DFT results

Compound & Case & Functional & Remark & Result \\
\hline
vacant O site with 2 additional H near the a-SiO$_2$/a-InGaZnO$_4$ interface (model #2) & 2.3 Å into the amorphous InGaZnO4 from interface 1 & r2SCAN & one site in one model; the passivant doesn't stay bonded at the defect; the defect moves or rebonds away from this site; its depth differs with its charge; this method missed its lab check & length of the O-H bond, charge +4 0.982 Å; harmonic-approximation O-H stretch wavenumber ν̃ at q = +4 3411 cm⁻¹; anharmonic O-H stretch LVM frequency, charge state +4 3135 cm⁻¹; harmonic O–²H stretching frequency, charge state +4 2483 cm⁻¹; anharmonic stretch wavenumber of the O-D bond, charge +4 2338 cm⁻¹ \\
germanium substituting for zinc together with added hydrogen near the amorphous Al$_2$O$_3$/amorphous InGaZn$_4$O$_7$ interface & 2.3 Å into the amorphous InGaZn4O7 from interface 1 & r2SCAN & one site in one model; its depth differs with its charge; this method missed its lab check & length of the O-H bond, charge +3 0.981 Å; harmonic-approximation O-H stretch wavenumber ν̃ at q = +3 3409 cm⁻¹; anharmonic O-H stretch LVM frequency, charge state +3 3133 cm⁻¹; harmonic O–²H stretching frequency, charge state +3 2482 cm⁻¹; anharmonic stretch wavenumber of the O-D bond, charge +3 2337 cm⁻¹ \\